At the DFT (LDA) level, MgCd3Zn2S6 (space group P3m1) (-3% biaxial strain in the (11-20) plane, other dimensions held) shows a directionally averaged hole effective mass (harmonic mean) of 0.510 m0.
According to r2SCAN+SOC, RbPbCl3 (space group R-3c) has a directionally averaged hole effective mass (harmonic mean) of 0.297 m0.
At the BEEF-vdW level, Al$_2$Ga$_2$Sc$_3$N$_7$ (space group R3m, no. 160) shows a directionally averaged hole effective mass (harmonic mean) of 0.596 m0.
According to TPSS, SnZnCdSe$_4$ (space group I$\bar{4}$, no. 82) has a directionally averaged hole effective mass (harmonic mean) of 0.299 m0.
At the rVV10 level, Tl$_2$HCl (space group P4/mmm, no. 123) shows a directionally averaged hole effective mass (harmonic mean) of 0.326 m0, an arithmetic mean of the Voigt and Reuss shear moduli of 7.77 GPa, an aggregate Young's modulus Y (VRH) of 21.04 GPa, a single-crystal elastic constant C11 of 34.57 GPa and a single-crystal elastic constant C12 of 30.33 GPa.
According to DFT-PBEsol, Cs3SO4F (space group P-43m) (remark: doubtful) has a directionally averaged hole effective mass (harmonic mean) of 2.564 m0.
At the DFT-HSE06 level, NbTaK$_2$O$_6$ (space group R3m, no. 160) (remark: doubtful) shows a directionally averaged hole effective mass (harmonic mean) of 1.345 m0.
At the PBEsol+D3(BJ) level, C6H2B2Cl2Se4 (space group P-1) (at 2 GPa) (remark: doubtful) shows a directionally averaged hole effective mass (harmonic mean) of 2.115 m0.
According to DFT (LDA), CdK$_2$SiTe$_4$ (space group Fmm2, no. 42) has a directionally averaged hole effective mass (harmonic mean) of 0.595 m0.
At the DFT-r2SCAN level, CsClF2 (space group R-3m) (remark: doubtful) shows a directionally averaged hole effective mass (harmonic mean) of 4.204 m0.
At the DFT-r2SCAN level, ZnCu$_2$SiS$_3$Te (space group Amm2, no. 38) (Cm ordering, 42% unlike pairs) shows a directionally averaged hole effective mass (harmonic mean) of 0.806 m0.
According to DFT-PBEsol, arsenopyrite-type IrN$_2$ (uniaxial strain ε = -1% along [010]) has a directionally averaged hole effective mass (harmonic mean) of 0.409 m0, an E$_{strained}$ − E$_{unstrained}$ of 2.577 meV per atom and a uniaxial normal stress (compression negative) of -8.849 GPa.